Simulation summary

Formula  Space group  Theory  Result
Hf2TiTaN  P4/mmm, #123  r²SCAN  interband ε2 (3 eV) 14; interband ε2 (5 eV) 9.3
Cr2Pd4Au3  C2/m  r²SCAN  mean Bader charge (Cr) 1.04 e; mean Bader charge (Pd) -0.23 e; mean Bader charge (Au) -0.39 e
Ca2FeIrO6  P21/c  r2SCAN+U  gap slope with pressure -5.0 meV/GPa; calculated gap slope with log volume 0.87 eV; calculated least direct gap slope with log volume 1.06 eV; log moment slope with log volume 0.22; hydrostatic bulk modulus 176 GPa
LiMgInO3  Imm2, #44  r²SCAN  volume 10.2 Å³ per atom